PBE0 gives trigonal Ge1 Si6 Sn5 in P31m (remark: doubtful: it includes the strain energy of another functional's geometry) a mixing enthalpy with respect to P-6m2 SiGe and P-6m2 SiSn of 10.78 meV/atom.